Relaxed structures from a DFT study of interstitial F near the interface of amorphous HfO2 on amorphous InGaZn4O7

They can include metastable forms and reference structures, such as a clean host or a free molecule. Learned potentials proposed many of the starting structures, and made any amorphous part.

A periodic cell (FGa11Hf40In11O157Zn44, charge +1), relaxed in r2SCAN:
264
Lattice="11 0 0 0 11 0 0 0 26.5684" pbc="T T T"
O 4.338 8.59 0.118
O 10.916 7.125 0.54
O 2.918 6.455 0.614
In 1.488 2.509 0.839
O 6.716 8.961 0.935
O 9.684 9.504 0.861
Zn 7.316 7.115 1.127
Zn 0.134 10.784 1.056
O 6.145 5.564 1.343
O 1.256 4.472 1.445
Zn 2.818 8.346 1.435
Zn 5.883 1.773 1.456
O 1.816 9.941 1.514
In 7.95 10.493 1.599
O 5.134 10.962 1.558
O 10.856 1.575 2.005
Zn 4.378 6.017 1.956
Zn 3.286 0.028 2.175
Zn 10.149 7.925 2.177
O 7.79 1.425 2.318
O 2.619 1.847 2.466
Zn 5.499 9.121 2.547
O 5.4 3.225 2.606
O 8.886 4.115 2.658
Zn 6.912 4.362 2.702
Ga 9.29 2.35 2.76
O 8.409 7.246 2.786
O 4.186 7.786 2.87
Zn 1.446 5.146 3.205
O 3.426 5.391 3.588
O 0.097 6.488 3.647
O 7.022 9.934 3.593
Zn 0.971 1.814 3.711
In 3.726 3.193 3.747
O 10.239 9.152 3.911
O 3.962 10.558 4.026
In 9.04 5.689 4.112
Zn 5.761 0.201 4.408
O 1.7 3.499 4.428
O 9.946 1.856 4.499
Zn 8.19 8.667 4.458
O 7.095 4.85 4.631
Ga 3.582 7.009 4.607
O 2.168 8.333 4.576
Zn 10.122 10.921 4.71
Ga 0.386 7.933 4.769
O 5.015 2.031 5.046
O 1.25 0.275 5.095
Ga 2.714 10.002 5.183
Zn 6.365 3.326 5.469
O 8.264 7.174 5.675
O 5.026 7.344 5.707
Zn 1.032 4.651 5.906
O 10.038 4.923 5.853
Zn 9.548 3.029 6.096
Zn 6.514 6.116 6.078
O 8.88 10.372 6.1
O 2.363 6.061 6.21
O 5.975 10.788 6.405
O 0.089 7.92 6.584
Ga 1.177 1.309 6.654
O 7.758 2.377 6.741
Zn 4.674 1.275 6.785
Zn 5.298 8.916 6.819
Ga 7.656 0.456 6.938
O 0.446 2.953 6.93
O 5.361 4.463 6.881
O 3.248 9.446 6.904
In 9.467 6.537 7.308
O 2.852 1.089 7.405
Zn 3.72 5.295 7.402
Zn 10.164 9.537 7.357
Zn 1.995 7.646 7.546
O 0.114 0.242 7.731
O 7.643 5.485 7.975
In 6.604 3.613 8.418
O 6.262 8.298 8.424
O 5.242 1.986 8.527
Ga 2.666 10.423 8.493
Zn 0.631 3.848 8.717
O 10.73 5.568 8.696
O 3.519 6.845 8.725
O 7.679 0.211 8.75
O 9.386 8.373 8.76
O 2.595 4.109 8.879
O 1.483 9.042 8.92
Zn 3.324 2.333 9.195
Ga 0.24 0.908 9.452
Zn 5.779 0.495 9.63
In 6.735 6.461 9.58
O 4.206 10.219 9.629
Zn 4.564 8.278 9.661
O 2.042 0.77 9.83
O 10.623 2.568 9.811
In 7.701 9.317 9.832
O 5.401 4.863 10.073
In 10.906 8.943 10.315
Zn 8.347 1.295 10.433
O 7.402 3.035 10.424
In 3.339 5.499 10.362
Ga 10.29 5.918 10.416
O 10.063 10.931 10.433
O 8.452 6.098 10.835
O 4.057 2.09 11.049
O 6.28 8.007 10.957
O 0.513 7.099 11.115
O 6.965 10.998 11.137
Zn 5.587 3.289 11.369
In 3.344 0.001 11.523
O 3.779 7.297 11.515
O 9.005 8.85 11.51
Zn 8.451 4.25 11.553
O 10.466 4.537 11.653
Zn 10.725 2.603 11.777
O 1.57 9.885 11.957
O 2.471 4.67 12.098
Zn 2.096 8.048 12.061
Zn 9.412 10.582 12.317
Zn 2.729 2.658 12.401
O 9.139 1.53 12.55
Zn 8.274 7.351 12.481
Ga 5.191 7.968 12.57
O 4.769 9.783 12.602
Zn 0.74 5.487 12.873
O 1.007 1.839 12.952
Zn 6.459 10.762 12.994
O 5.106 3.855 13.224
O 6.522 6.886 13.403
O 3.667 0.932 13.473
O 8.143 4.133 13.469
O 1.584 7.14 13.672
Zn 1.045 10.852 13.71
Zn 3.469 4.921 13.783
O 6.56 1.557 13.878
Zn 6.434 4.993 13.916
O 9.509 6.65 13.876
O 10.257 9.827 13.899
Ga 8.216 2.324 13.955
O 7.226 9.377 14.207
Zn 10.887 7.959 14.272
O 0.098 4.428 14.428
O 2.869 3.123 14.453
Zn 4.041 10.127 14.519
O 4.519 8.078 14.586
Hf 4.722 2.12 14.732
O 2.135 9.682 14.947
Hf 0.997 2.704 14.965
Hf 9.335 5.123 15.164
Hf 6.543 7.71 15.418
Hf 8.856 9.836 15.409
O 9.197 2.826 15.504
O 3.081 5.689 15.482
Hf 2.585 7.624 15.469
O 0.712 0.838 15.568
O 7.233 5.563 15.649
O 4.843 0.385 15.83
O 5.03 3.958 16.104
O 0.666 7.546 16.121
O 8.462 8.027 16.16
O 8.047 0.3 16.397
O 10.393 9.66 16.637
F 6.676 2.177 16.671
O 4.303 2.802 16.71
O 1.541 3.375 16.789
O 5.396 6.81 16.937
O 6.116 9.235 16.852
Hf 1.343 10.254 16.875
O 9.693 5.743 17.018
Hf 3.158 4.589 17.202
O 3.019 8.796 17.15
Hf 6.12 0.267 17.369
Hf 8.799 2.103 17.415
Hf 6.49 5.117 17.588
Hf 10.232 7.742 17.56
O 2.103 0.698 17.962
Hf 4.726 8.341 18.066
O 10.309 0.858 18.234
O 7.823 3.74 18.156
O 10.269 3.35 18.265
O 2.628 6.163 18.285
Hf 0.983 2.232 18.492
O 4.841 4.57 18.579
O 0.685 9.098 18.595
O 7.697 0.864 18.838
O 7.671 6.253 18.784
O 4.992 10.24 18.786
O 8.875 8.792 18.928
O 10.99 6.575 19.143
O 2.343 3.733 19.175
Hf 9.381 5.001 19.188
O 5.325 1.77 19.351
Hf 9.339 10.706 19.62
O 5.58 7.638 19.787
Hf 1.711 5.653 20.027
Hf 4.232 3.356 20.111
Hf 7.692 7.778 20.285
Hf 4.46 0.125 20.494
O 0.722 1.952 20.488
Hf 1.186 8.932 20.46
O 2.496 10.434 20.536
Hf 7.179 2.111 20.619
O 8.608 3.67 20.605
O 10.903 4.632 20.718
O 2.635 7.518 20.696
O 9.01 1.198 20.963
O 8.91 6.416 20.984
O 10.87 10.413 20.987
O 3.422 1.754 21.202
O 5.901 3.657 21.163
O 3.408 4.968 21.237
O 8.315 9.618 21.276
O 6.216 0.519 21.454
Hf 10.189 2.778 21.547
Hf 4.633 7.443 21.651
O 4.716 9.524 21.796
Hf 1.673 0.791 21.899
O 10.922 8.017 22.032
O 6.689 8.021 22.151
O 1.277 5.891 22.362
Hf 10.119 5.909 22.505
O 5.653 5.967 22.622
O 7.498 2.479 22.764
O 1.54 3.095 22.842
Hf 9.883 9.938 22.835
Hf 6.574 10.021 22.758
O 1.596 9.739 22.932
O 10.851 1.104 22.968
Hf 6.412 4.171 23.11
Hf 2.75 4.565 23.128
O 10.179 3.93 23.216
O 3.533 7.421 23.352
Hf 1.483 7.695 23.436
O 8.184 5.498 23.499
O 8.249 10.91 23.587
O 4.498 3.512 23.663
O 2.47 0.945 23.784
O 8.792 8.315 23.768
Hf 7.068 7.129 24.107
O 5.649 0.588 24.272
Hf 0.401 2.451 24.542
O 10.881 6.74 24.47
O 5.99 8.905 24.513
Hf 7.651 1.513 24.686
O 10.762 9.699 24.715
O 2.386 5.711 24.79
Hf 4.037 1.879 24.897
Zn 9.054 4.172 24.955
Hf 1.82 10.425 24.983
O 9.463 2.083 25.122
O 7.14 3.595 25.073
O 5.562 6.083 25.223
O 2.082 8.418 25.269
Hf 3.872 7.155 25.428
O 2.303 2.957 25.508
Hf 9.813 8.134 25.639
O 10.897 4.136 25.727
O 3.596 0.047 25.858
O 8.14 7.06 25.915
O 0.79 0.884 26.031
Hf 5.489 10.179 26.113
Zn 5.859 4.409 26.343
O 7.208 0.388 26.351
O 5.037 2.619 26.435
Hf 1.047 5.654 26.388

A periodic cell (FGa11Hf40In11O157Zn44, charge +1), relaxed in HSE06:
264
Lattice="11 0 0 0 11 0 0 0 26.5684" pbc="T T T"
O 4.417 8.64 0.048
O 2.972 6.493 0.597
O 10.968 7.152 0.558
In 1.508 2.577 0.835
O 6.78 9.003 0.894
O 9.718 9.533 0.911
Zn 0.134 10.855 1.038
Zn 7.344 7.139 1.111
O 6.17 5.582 1.313
Zn 2.868 8.413 1.324
O 1.891 10.032 1.286
Zn 5.898 1.832 1.434
O 1.328 4.53 1.443
O 5.181 0.01 1.503
In 7.979 10.544 1.57
Zn 4.401 6.024 1.932
O 10.873 1.636 2.001
Zn 3.324 0.099 2.108
Zn 10.166 7.937 2.202
O 7.809 1.467 2.276
O 2.627 1.893 2.457
Zn 5.546 9.201 2.474
O 5.369 3.276 2.584
O 8.879 4.144 2.684
Zn 6.901 4.394 2.706
Ga 9.299 2.387 2.754
O 8.421 7.261 2.791
O 4.23 7.859 2.774
Zn 1.466 5.2 3.212
O 3.447 5.481 3.611
O 7.051 9.976 3.569
Zn 0.979 1.867 3.709
In 3.723 3.241 3.743
O 0.096 6.505 3.67
O 10.278 9.167 3.932
O 3.964 10.57 3.964
In 9.019 5.711 4.131
Zn 5.755 0.229 4.389
O 1.718 3.553 4.419
Zn 8.201 8.673 4.429
O 9.948 1.876 4.484
Ga 3.691 7.156 4.471
O 7.064 4.877 4.629
O 2.196 8.344 4.601
Zn 10.131 10.942 4.719
Ga 0.406 7.933 4.793
O 4.987 2.078 5.036
O 1.277 0.32 5.082
Ga 2.733 10.046 5.159
Zn 6.341 3.365 5.505
O 8.242 7.189 5.678
O 5.045 7.42 5.66
Zn 0.983 4.644 5.929
O 9.991 4.938 5.86
Zn 9.527 3.04 6.089
Zn 6.487 6.142 6.081
O 8.895 10.425 6.115
O 2.247 6.004 6.421
O 6.002 10.855 6.374
O 0.033 7.906 6.578
Ga 1.173 1.327 6.657
O 7.74 2.415 6.742
Zn 4.645 1.296 6.768
Zn 5.339 8.991 6.771
Ga 7.67 0.507 6.94
O 0.409 2.948 6.923
O 5.343 4.512 6.908
O 3.331 9.579 6.861
In 9.426 6.537 7.323
O 2.833 1.153 7.431
Zn 10.152 9.536 7.357
Zn 3.663 5.239 7.491
Zn 1.875 7.51 7.645
O 0.163 0.213 7.723
O 7.612 5.499 8.016
In 6.56 3.637 8.445
O 6.322 8.326 8.377
O 5.234 1.997 8.51
Ga 2.636 10.416 8.451
O 7.697 0.241 8.746
Zn 0.621 3.861 8.718
O 10.649 5.548 8.738
O 9.385 8.357 8.754
O 2.585 4.093 8.922
O 3.499 6.846 8.89
O 1.482 9.003 8.853
Zn 3.303 2.304 9.21
Ga 0.236 0.873 9.449
Zn 4.617 8.316 9.486
Zn 5.733 0.476 9.572
In 6.705 6.42 9.626
O 4.177 10.209 9.587
O 2.031 0.7 9.841
O 10.671 2.543 9.793
In 7.706 9.31 9.783
O 5.34 4.841 10.061
In 10.94 8.892 10.295
O 7.334 3.085 10.447
In 3.3 5.455 10.45
O 10.116 10.821 10.395
Zn 8.2 1.311 10.456
Ga 10.214 5.878 10.464
O 8.379 6.079 10.909
O 6.034 7.921 10.889
O 4.022 2.048 11.063
O 0.468 7.065 11.097
O 6.869 10.909 11.063
Zn 5.525 3.291 11.385
O 8.907 8.835 11.484
In 3.321 10.893 11.501
Zn 10.667 2.578 11.742
Zn 8.356 4.24 11.695
O 10.347 4.506 11.712
O 1.581 9.722 11.914
O 2.239 4.567 12.034
O 3.69 6.815 12.111
Zn 2.046 7.882 12.164
Zn 9.423 10.568 12.246
O 9.026 1.53 12.32
Zn 2.596 2.618 12.298
Zn 8.234 7.382 12.531
Ga 5.146 7.849 12.598
O 4.702 9.647 12.595
O 0.914 1.752 12.926
Zn 6.386 10.668 12.919
Zn 0.58 5.399 12.99
O 5.078 3.93 13.221
O 3.606 0.802 13.425
O 6.524 6.932 13.468
O 8.144 4.033 13.647
Zn 3.398 5.02 13.633
O 6.495 1.514 13.71
Zn 1.066 10.81 13.664
O 1.397 7.048 13.784
Ga 8.216 2.173 13.896
O 9.533 6.711 13.863
O 10.198 9.941 13.898
Zn 6.426 4.975 14.076
O 2.815 3.105 14.266
Zn 10.799 8.112 14.338
O 7.21 9.507 14.279
Hf 4.688 2.093 14.537
O 10.898 4.259 14.564
Zn 4.048 10.133 14.579
O 4.516 8.12 14.746
Hf 1.026 2.619 14.931
O 2.14 9.623 14.87
Hf 9.305 5.312 15.232
O 9.295 1.546 15.267
Hf 2.569 7.647 15.431
Hf 8.773 10.243 15.409
O 3.088 5.682 15.487
Hf 6.539 7.812 15.529
O 0.989 0.784 15.567
O 7.294 5.821 15.678
O 4.741 0.547 15.927
O 5.826 3.519 15.977
O 8.476 8.294 16.15
O 4.424 3.303 16.195
O 0.647 7.832 16.183
F 8.34 3.709 16.256
O 7.506 0.423 16.487
O 10.284 9.906 16.657
O 1.648 3.312 16.764
Hf 1.328 10.235 16.866
O 5.43 6.62 17.042
O 5.89 9.118 16.997
O 9.76 5.943 17.067
Hf 3.154 4.643 17.237
O 2.931 8.781 17.16
Hf 8.697 1.938 17.38
Hf 6.604 4.906 17.539
Hf 10.143 7.94 17.526
Hf 5.809 0.102 17.573
O 1.96 0.678 18.06
O 10.184 3.435 18.171
Hf 4.5 8.003 18.177
O 10.216 0.951 18.272
O 7.376 3.115 18.411
O 4.857 4.378 18.434
O 2.933 6.312 18.369
Hf 0.901 2.273 18.486
O 0.451 9.271 18.679
O 7.736 5.989 18.823
O 7.628 0.578 18.877
O 8.774 8.739 18.925
O 4.751 9.948 18.95
O 5.118 1.568 19.15
O 2.308 3.847 19.131
Hf 9.597 5.11 19.211
O 0.152 6.658 19.166
Hf 9.358 10.637 19.638
O 5.627 7.484 19.837
Hf 4.21 3.286 20.057
Hf 1.798 5.719 20.108
Hf 7.691 7.716 20.288
Hf 7.263 2.134 20.379
Hf 4.422 0.073 20.537
O 0.691 2.033 20.499
O 8.666 3.76 20.549
Hf 1.161 8.944 20.473
O 2.456 10.437 20.645
O 2.709 7.599 20.697
O 9.034 1.237 20.84
O 10.983 4.683 20.756
O 9.018 6.472 20.973
O 5.888 3.534 21.079
O 10.889 10.437 21.066
O 3.406 1.763 21.185
O 3.476 4.931 21.198
O 8.366 9.604 21.278
O 6.235 0.569 21.358
Hf 10.119 2.81 21.572
Hf 4.719 7.481 21.689
Hf 1.64 0.852 21.913
O 4.766 9.535 21.867
O -0.001 8.019 22.042
O 6.749 8.046 22.149
O 1.39 5.936 22.338
Hf 10.192 5.952 22.517
O 5.733 5.961 22.607
O 7.719 2.543 22.678
Hf 6.657 10.096 22.683
O 1.645 3.135 22.871
Hf 9.966 9.924 22.903
O 10.849 1.189 22.97
Hf 6.512 4.144 22.992
O 1.545 9.768 23.033
Hf 2.854 4.589 23.121
O 10.279 3.991 23.227
O 3.597 7.431 23.37
O 8.261 5.536 23.456
Hf 1.563 7.723 23.458
O 4.592 3.527 23.618
O 8.326 10.934 23.558
O 2.442 0.973 23.815
O 8.901 8.305 23.775
Hf 7.142 7.153 24.1
O 5.738 0.652 24.212
Hf 0.479 2.496 24.537
O 10.969 6.769 24.484
O 6.129 8.968 24.468
Hf 7.732 1.55 24.633
O 2.451 5.725 24.782
O 10.772 9.764 24.82
Hf 4.084 1.914 24.863
Zn 9.116 4.192 24.926
O 7.174 3.626 24.972
O 9.518 2.149 25.124
Hf 1.863 10.455 25.069
O 5.634 6.154 25.221
O 2.127 8.425 25.289
Hf 3.932 7.169 25.424
O 2.385 2.99 25.523
O 10.972 4.163 25.744
Hf 9.872 8.152 25.672
O 3.697 0.08 25.789
O 8.205 7.069 25.912
O 0.831 0.964 26.047
Hf 5.587 10.22 26.043
O 7.294 0.419 26.296
Zn 5.921 4.444 26.272
O 5.106 2.653 26.385
Hf 1.104 5.694 26.374

A periodic cell (FGa11Hf40In11O157Zn44, charge -1), relaxed in HSE06:
264
Lattice="11 0 0 0 11 0 0 0 26.5684" pbc="T T T"
O 4.366 8.596 0.09
O 10.931 7.114 0.548
O 2.931 6.456 0.619
In 1.474 2.522 0.833
O 6.749 8.943 0.902
O 9.697 9.497 0.882
Zn 0.14 10.788 1.044
Zn 7.338 7.086 1.092
O 6.155 5.544 1.336
Zn 5.905 1.756 1.402
O 1.28 4.478 1.443
Zn 2.839 8.358 1.397
O 1.84 9.955 1.478
O 5.143 10.947 1.52
In 7.956 10.481 1.573
O 10.867 1.584 2.011
Zn 4.398 6.033 1.954
Zn 3.303 0.05 2.155
Zn 10.155 7.915 2.178
O 7.823 1.4 2.303
O 2.622 1.863 2.451
Zn 5.511 9.124 2.487
O 5.406 3.191 2.576
O 8.884 4.1 2.688
Zn 6.902 4.35 2.708
Ga 9.3 2.341 2.764
O 8.423 7.22 2.779
O 4.189 7.803 2.86
Zn 1.473 5.158 3.192
O 3.455 5.4 3.592
O 7.023 9.921 3.569
Zn 0.987 1.83 3.71
In 3.744 3.194 3.721
O 0.108 6.481 3.666
O 10.246 9.148 3.926
O 3.952 10.587 4.022
In 9.036 5.681 4.123
Zn 5.76 0.184 4.409
O 1.73 3.513 4.416
Zn 8.195 8.645 4.42
O 9.962 1.862 4.498
O 7.086 4.859 4.627
Ga 3.595 7.024 4.605
O 2.171 8.341 4.589
Zn 10.125 10.925 4.727
Ga 0.39 7.928 4.779
O 5.016 2.064 5.038
O 1.256 0.287 5.095
Ga 2.718 10.014 5.183
Zn 6.369 3.347 5.511
O 8.274 7.169 5.667
O 5.037 7.378 5.689
Zn 1.042 4.665 5.892
O 10.037 4.937 5.858
Zn 9.564 3.037 6.101
Zn 6.51 6.135 6.082
O 8.876 10.407 6.109
O 2.377 6.072 6.215
O 5.986 10.817 6.396
O 0.075 7.918 6.584
Ga 1.183 1.323 6.654
O 7.769 2.399 6.739
Zn 4.673 1.297 6.771
Zn 5.298 8.934 6.841
O 0.471 2.975 6.916
O 5.364 4.505 6.893
O 3.262 9.472 6.898
Ga 7.657 0.487 6.955
In 9.453 6.549 7.324
O 2.854 1.092 7.387
Zn 10.162 9.559 7.355
Zn 3.709 5.312 7.461
Zn 1.999 7.664 7.554
O 0.087 0.293 7.713
O 7.631 5.527 8
In 6.574 3.674 8.448
O 6.259 8.309 8.43
O 5.245 2.025 8.495
Ga 2.672 10.443 8.501
Zn 0.646 3.875 8.713
O 10.675 5.555 8.728
O 9.341 8.387 8.724
O 7.669 0.243 8.761
O 3.477 6.866 8.772
O 2.607 4.137 8.889
O 1.44 9.095 8.859
Zn 3.326 2.355 9.206
Ga 0.256 0.92 9.448
Zn 5.736 0.55 9.643
In 6.759 6.479 9.632
O 4.197 10.23 9.63
Zn 4.556 8.284 9.701
O 2.057 0.794 9.811
O 10.693 2.591 9.823
In 7.653 9.344 9.835
O 5.376 4.913 10.042
In 10.857 8.931 10.245
O 7.385 3.119 10.414
In 3.316 5.522 10.421
O 10.101 10.894 10.38
Zn 8.278 1.351 10.456
Ga 10.29 5.902 10.465
O 8.452 6.084 10.89
O 6.218 8.022 10.941
O 4.112 2.078 11.017
O 0.493 7.152 11.04
O 6.922 0.013 11.12
Zn 5.586 3.355 11.38
O 8.957 8.861 11.476
In 3.374 0.016 11.552
O 3.741 7.312 11.57
Zn 8.449 4.251 11.678
O 10.478 4.563 11.736
Zn 10.775 2.629 11.783
O 1.63 9.915 11.958
O 2.493 4.654 12.119
Zn 2.02 8.036 12.082
Zn 9.432 10.616 12.245
O 9.101 1.598 12.35
Zn 2.819 2.681 12.431
Zn 8.309 7.38 12.548
Ga 5.16 7.982 12.617
O 4.768 9.797 12.625
O 1.051 1.888 12.977
Zn 6.431 10.79 12.988
O 5.179 3.958 13.196
Zn 0.385 5.569 13.176
O 6.542 6.987 13.416
O 3.761 1.002 13.459
O 8.193 4.067 13.587
O 1.446 7.173 13.693
Zn 1.057 10.878 13.697
Zn 3.512 4.963 13.779
O 10.26 9.953 13.829
O 6.556 1.58 13.864
Ga 8.282 2.252 13.936
O 9.603 6.628 13.879
Zn 6.52 5.056 13.983
O 7.26 9.531 14.269
Zn 10.771 8.121 14.389
O 2.971 3.153 14.478
O 4.49 8.118 14.599
Zn 4.033 10.223 14.565
O 10.89 4.282 14.698
Hf 4.85 2.206 14.782
O 2.136 9.711 14.93
Hf 1.121 2.716 14.976
O 9.175 1.452 15.315
Hf 2.523 7.691 15.414
Hf 8.851 10.197 15.411
Hf 9.297 5.305 15.506
O 3.032 5.752 15.461
Hf 6.554 7.84 15.505
O 0.96 0.897 15.608
O 7.281 5.882 15.619
O 4.668 0.541 15.975
O 5.012 3.934 15.982
O 0.629 7.531 16.149
O 8.537 8.221 16.121
O 8.241 3.786 16.324
O 10.48 9.752 16.468
O 7.723 0.018 16.768
O 1.746 3.388 16.805
F 6.449 2.088 16.85
O 5.821 9.102 16.911
Hf 1.398 10.362 16.919
O 5.373 6.592 16.981
Hf 3.342 4.665 17.157
O 2.874 8.79 17.185
Hf 6.542 4.751 17.344
O 9.773 5.951 17.349
Hf 8.604 1.996 17.363
Hf 5.883 0.131 17.579
Hf 10.245 7.96 17.581
O 2.065 0.8 18.066
Hf 4.503 7.984 18.133
O 10.222 0.924 18.169
O 10.149 3.368 18.222
O 3 6.274 18.338
Hf 0.921 2.343 18.468
O 4.886 4.256 18.473
O 7.602 3.397 18.71
O 7.519 6.025 18.75
O 0.389 9.503 18.65
O 8.781 8.789 18.895
O 4.835 9.942 18.922
O 7.633 0.741 18.977
O 5.113 1.552 19.222
O 2.336 3.842 19.159
Hf 9.129 4.837 19.254
O 0.462 7.091 19.349
Hf 9.41 10.697 19.582
O 5.568 7.505 19.826
Hf 4.187 3.236 20.076
Hf 1.825 5.728 20.054
Hf 7.638 7.715 20.179
Hf 1.095 8.808 20.393
Hf 4.415 0.014 20.521
O 0.78 1.969 20.463
Hf 7.266 2.114 20.548
O 10.915 4.708 20.611
O 2.461 10.34 20.559
O 2.74 7.575 20.729
O 8.979 6.446 20.818
O 9.12 1.28 20.873
O 8.614 3.773 20.944
O 5.85 3.53 21.13
O 10.89 10.375 21.055
O 3.406 1.676 21.236
O 3.489 4.958 21.206
O 8.356 9.614 21.279
O 6.227 0.49 21.378
Hf 10.289 2.79 21.566
Hf 4.68 7.447 21.684
Hf 1.662 0.706 21.86
O 4.739 9.49 21.896
O 6.748 7.994 22.099
O 10.92 7.994 22.072
O 1.329 5.907 22.305
Hf 10.148 5.897 22.384
O 5.696 5.949 22.671
Hf 6.644 10.024 22.683
O 7.479 2.38 22.771
Hf 9.887 9.888 22.844
O 10.878 1.164 22.933
O 1.621 3.17 22.866
Hf 6.485 4.121 23.014
O 1.611 9.719 22.998
Hf 2.848 4.613 23.104
O 10.288 3.97 23.219
O 8.245 5.516 23.395
O 3.538 7.331 23.37
Hf 1.504 7.683 23.445
O 8.284 10.889 23.601
O 4.557 3.514 23.653
O 2.401 0.965 23.796
O 8.818 8.295 23.778
Hf 7.097 7.102 24.077
O 5.682 0.577 24.265
Hf 0.487 2.453 24.516
O 10.928 6.723 24.481
O 6.056 8.893 24.472
Hf 7.685 1.515 24.662
O 10.769 9.688 24.745
O 2.412 5.676 24.807
Hf 4.058 1.87 24.855
Zn 9.122 4.166 24.897
O 7.196 3.633 25.005
Hf 1.83 10.414 25.001
O 9.505 2.098 25.066
O 5.592 6.124 25.259
O 2.103 8.396 25.276
Hf 3.885 7.136 25.435
O 2.361 2.922 25.55
Hf 9.839 8.1 25.627
O 3.634 0.03 25.799
O 10.953 4.101 25.752
O 8.183 6.999 25.893
O 0.803 0.885 26.041
Hf 5.53 10.168 26.049
O 7.227 0.388 26.344
Zn 5.899 4.413 26.283
O 5.106 2.607 26.368
Hf 1.063 5.65 26.374
